Simulation summary

At the r²SCAN level, a (10-11)-oriented surface of ruthenium boride Ru2B3 (space group P63/mmc) shows a surface energy γ of 2.9 J m⁻².